Computed values

With r²SCAN, we obtain for Sr2BN2Br in R-3m a bulk modulus of 49 GPa.

With r²SCAN, we obtain for LaYPb<sub>6</sub> in #225 a volume per atom of 29.6 A^3/atom.